Q: What does optB88-vdW//rev-vdW-DF2 give for the reaction Ru(cymene)(chd)* → Ru(cyclo[CH2CHCHCHCHCH])(cymene)* + H* on Ru(0001) precovered with 5.7 CO per nm² (1.59 nm² cell, chd: 1,3-cyclohexadiene, cymene: p-cymene) (remark: the same calculation in rev-vdW-DF2 missed its lab check on clean surfaces' barriers)?
A: The intrinsic activation energy of the surface step, from the adsorbed reactant is 0.76 eV and the TS energy shift, covered minus clean surface, gas-referenced is -0.28 eV.

Q: What does rev-vdW-DF2 give for the reaction Rh(MeCp)(chd)* → Rh(MeCp)* + chd* on Rh(111) precovered with 10.2 H per nm² (1.57 nm² cell, chd: 1,3-cyclohexadiene) (remark: this method missed its lab check on clean surfaces' barriers; the saddle is mainly another motion than the bond's breaking)?
A: The intrinsic activation energy of the surface step, from the adsorbed reactant is 1.40 eV.

Q: What does r2SCAN+rVV10//rev-vdW-DF2 give for the reaction MoCp(CO)2(NO)* → MoCp(CO)2* + NO* on Mo(110) precovered with 6.8 O per nm² (1.75 nm² of surface per periodic cell) (remark: the same calculation in rev-vdW-DF2 missed its lab check on clean surfaces' barriers; an adsorbed state may be short-lived; only an estimate, as no saddle converged)?
A: The intrinsic activation energy of the surface step, from the adsorbed reactant is 0.91 eV.

Task: estimate the rev-vdW-DF2 result for the reaction Ir(EtCp)(cod)* → Ir(cod)* + (EtCp)* on Ir(211) precovered with 7.7 NH per nm² (1.82 nm² cell, cod: 1,5-cyclooctadiene) (remark: this method missed its lab check on clean surfaces' barriers; an adsorbed state may be short-lived; the saddle has no imaginary mode on a rigid slab; DFT didn't follow the whole path).
Answer: intrinsic activation energy of the surface step, from the adsorbed reactant 1.17 eV

Task: estimate the r2SCAN+rVV10//rev-vdW-DF2 result for Cl loss from adsorbed Al(CH$_{3}$)$_{2}$Cl to give Al(CH$_{3}$)$_{2}$* and Cl* on the Al/Ni termination of NiAl(110) after preadsorption of 8.5 CO/nm² (0.94 nm² of surface per periodic cell) (remark: the same calculation in rev-vdW-DF2 missed its lab check on clean surfaces' barriers; the saddle has no imaginary mode on a rigid slab).
Answer: intrinsic activation energy of the surface step, from the adsorbed reactant 0.44 eV

Q: What does rev-vdW-DF2 give for N(CH$_{3}$)$_{2}$* → CH$_{3}$NCH$_{2}$* + H* on Co/Si-terminated CoSi$_{2}$(110) (remark: this method missed its lab check)?
A: The intrinsic activation energy of the surface step, from the adsorbed reactant is 1.18 eV.

Q: What does r2SCAN+rVV10//rev-vdW-DF2 give for the reaction Ti(N(CH3)2)2Cl2* → Ti(N(CH3)2)Cl2* + N(CH3)2* on Si-terminated C54-TiSi2(111) precovered with 7.3 CH3 per nm² (1.36 nm² cell) (remark: the same calculation in rev-vdW-DF2 missed its lab check on clean surfaces' barriers; the surface itself rearranges; the layer rearranges into a lower form than its reference; an adsorbed state may be short-lived; the layer has a lower arrangement that the search missed; counts from the reactant's rearranged layer; the top may be too high, as its layer is in a higher form than the reactant's; may include a further rebuilding of the surface; a lower path, on which other bonds change too, may exist)?
A: The intrinsic activation energy of the surface step, from the adsorbed reactant is 3.34 eV.

Task: estimate the r2SCAN+rVV10//rev-vdW-DF2 result for the reaction CFCCHC(CF2)O* → CF2CCHCCF* + O* on Al/Cu-terminated θ-CuAl2(101) (remark: the same calculation in rev-vdW-DF2 missed its lab check; the surface itself rearranges).
Answer: intrinsic activation energy of the surface step, from the adsorbed reactant 0.77 eV

Task: estimate the RPBE//rev-vdW-DF2 result for the reaction Hf(NH3)Cp2Cl* → HfCp2Cl* + NH3* on Hf/N-terminated HfN(100).
Answer: intrinsic activation energy of the surface step, from the adsorbed reactant 0.70 eV

Task: estimate the rev-vdW-DF2 result for the dissociation of adsorbed CCHCHCHC into adsorbed CHCHCHC and adsorbed carbon on the Mo/Si-terminated tetragonal MoSi$_{2}$(110) surface (remark: this method missed its lab check).
Answer: intrinsic activation energy of the surface step, from the adsorbed reactant 1.15 eV

Q: What does RPBE//rev-vdW-DF2 give for the reaction Ta(CH3OH)(CH3O)2N* → Ta(CH3O)2N* + CH3OH* on N-terminated ε-TaN(10-11) (remark: the barrier may be too low, as DFT didn't follow the whole path)?
A: The intrinsic activation energy of the surface step, from the adsorbed reactant is 0.12 eV.

Q: What does rev-vdW-DF2 give for the surface reaction CCCC_ads → CCC_ads + C$_{ads}$ at the Al/Ru-terminated (110) surface of RuAl (remark: this method missed its lab check)?
A: The intrinsic activation energy of the surface step, from the adsorbed reactant is 1.28 eV.